Computed values

| Formula | Space group | Method | ρ [g cm⁻³] | Decomposition energy (negative if stable) [meV per atom] | Cohesion energy [eV/atom] | experimental value |
|---|---|---|---|---|---|---|
| CaTe | P6$_3$/mmc, hexagonal | r2SCAN+rVV10 | 4.33 | 21 | 4.26 | CaTe (B1, Fm-3m): density = 4.33 g/cm³; CaTe (Fm-3m): cohesive energy = 662 kJ/mol (heats of formation) |